Simulation summary

At the LDA level, a (0001) film of CuPt2 (about 13 Å thick, with Ni for the outermost Pt) shows a work function of 5.3 eV.

According to r2SCAN, the (100) surface of Ru3Co3Ni2Al4 (P2/m) (18.2 Å film) (remark: doubtful) has a work function of 4.8 eV.

At the LDA level, a (100) slab of CuCa2O3 (Immm, No. 71) (4.8 Å film) shows a work function of 3.6 eV.

At the PBEsol level, a (111) slab of CrV (Fd-3m, No. 227) (13.3 Å film) shows a work function of 4.1 eV.

At the PBEsol level, a (100) slab of WNb (P4/nmm, No. 129) (11.3 Å film) shows a work function of 4.6 eV.

At the HSE06 level, a (001) slab of WP4 (C2/c, No. 15) (8.1 Å film) shows a work function of 4.9 eV.

At the PBEsol level, a (100) slab of Pd7YSi2 (I4/mmm, No. 139) (4.0 Å film) shows a work function of 4.3 eV.

According to LDA, a (100) slab of Cu5Au2Pd4 (C2/m, No. 12) (12.8 Å film) has a work function of 4.9 eV.

At the LDA level, a (010) slab of Mo3Ta5 (C2/m, No. 12) (8.0 Å film) shows a work function of 3.6 eV.

According to r²SCAN+rVV10, a (110) slab of InNb5 (P4/mmm, No. 123) (7.2 Å film) has a work function of 4.7 eV.

According to PBEsol, a (11-20) slab of MoWTa2C4 (P3m1, No. 156) (5.9 Å film) has a work function of 4.3 eV.

At the HSE06 level, the (100) surface of Ag5Cu3 (I4mm) (3.9 Å film) shows a work function of 4.4 eV.

According to PBEsol, a (110) slab of Pd4TaMg3 (P4/mmm, No. 123) (6.2 Å film) has a work function of 4.1 eV.

At the AM05 level, a (11-20) film of PdPtMg4Ge2 (about 9 Å thick, with Hg for the outermost Mg) shows a work function of 4.1 eV.

According to r2SCAN, a (100) slab of GaTi3C (P4/mbm, No. 127) (11.6 Å film) has a work function of 2.6 eV.

According to PBEsol, N at the Se position (NSe) (site 4 of 5) in a sheet of Pt4S3Se5 (6.67% N) (remark: doubtful) has a work function of 5.1 eV.

At the PBEsol level, a (0001) slab of Zn3Mo (P63/mmc, No. 194) (11.1 Å film) shows a work function of 4.5 eV.

At the r²SCAN+rVV10 level, a (001) slab of A15 Fe (7.2 Å film) shows a work function of 3.9 eV. As measured, Fe (bcc, Im-3m) has a work function of 4.68 eV (single crystal, (001) face).

According to PBEsol, a (11-20) slab of delta-Ni2Al3 (4.0 Å film) has a work function of 4.6 eV.

According to MS-B86bl, a (110) slab of InAg2Mg (Fm-3m, No. 225) (4.7 Å film) has a work function of 4.0 eV.

At the PBEsol level, the (110) surface of Y3Zn2Ga (P4/mmm) (5.0 Å film) shows a work function of 3.4 eV.

At the PBEsol level, the (110) surface of Au3Ag2 (P4/m) (4.5 Å film) shows a work function of 4.7 eV.

At the r2SCAN level, a (100) slab of CuAuPtTi (I-4m2, No. 119) (9.7 Å film) shows a work function of 5.0 eV.

According to PBEsol, a (10-11) slab of Ni3Ir2 (R-3m, No. 166) (6.8 Å film) has a work function of 5.1 eV.